Calculated properties

formula	space group	case	theory	minimum S-Ta distance [angstrom]	minimum S-N distance [angstrom]	distance from S to the nearest ideal Ta lattice site (vacant) [angstrom]
TaN	P-62m	S trapped at a vacancy of Ta, the lowest of the inequivalent Ta sites, S next to 1 Ta and 3 N	r2SCAN	2.28	2.29	0.71